| Formula | Symmetry | System | Method | V/N [Å^3/atom] |
|---|---|---|---|---|
| ordered Zr0.5Ti0.5C | C2/m | no spin | r²SCAN | 11.7 |
| ZrCoCu | Cmcm | - | r²SCAN | 14.5 |